| Formula | Space group | Theory | Shear modulus [GPa] | Young's modulus [GPa] | Poisson ratio | Density [g/cm³] | Hydrostatic bulk modulus [GPa] | Universal anisotropy index |
|---|---|---|---|---|---|---|---|---|
| monoclinic La<sub>3</sub>AuO<sub>6</sub> | P2/m, No. 10 | r2SCAN | 44.7 | 120 | 0.34 | 7.59 | 115 | 2.5 |